DFT results

## rhombohedral AlSiSe (R-3m)
r²SCAN results
magnetic moment: 0.0 μB per atom

## orthorhombic GdCuZn2 (Cmcm)
r2SCAN+rVV10 results
magnetic moment: 1.9 μB per atom

## tetragonal Ce2NiAl4Ge2 (I4/mmm)
r²SCAN results
magnetic moment: 0.0 μB per atom

## monoclinic ordered Ta0.5Nb0.5O2 (C2/m)
HSEsol results
magnetic moment: 0.0 μB per atom

## tetragonal InGe2Sb (I-42d)
r2SCAN+rVV10 results
magnetic moment: 0.0 μB per atom

## In3Al8BP12 (P1)
r²SCAN results
magnetic moment: 0.0 μB per atom

## BaThPd2P2 (P-3m1)
r²SCAN results
magnetic moment: 0.0 μB per atom

## LiGaMo2O8 (P-1)
r2SCAN+rVV10 results
magnetic moment: 0.0 μB per atom

## hexagonal Sc2S (P63/mmc)
r²SCAN results
remark: the magnetic order is undecided
magnetic moment: 0.5 μB per atom

## triclinic Zr7N8 (P-1)
r2SCAN+rVV10 results
magnetic moment: 0.0 μB per atom

## rhombohedral Nb2Ru3Sn2 (R3m)
r²SCAN results
magnetic moment: 0.0 μB per atom

## Mg3HgTe4 (P-43m)
HSE06 results
magnetic moment: 0.0 μB per atom

## tetragonal Na2NiH4 (I4/mmm)
r²SCAN results
magnetic moment: 0.0 μB per atom

## monoclinic Ti4C2O (C2/m)
r²SCAN results
magnetic moment: 0.0 μB per atom

## Cu2CdGeTe3S (Cm)
HSE06+D3 results
magnetic moment: 0.0 μB per atom

## tetragonal Be35Sn(CN2)36 (I-42m)
r²SCAN results
magnetic moment: 0.0 μB per atom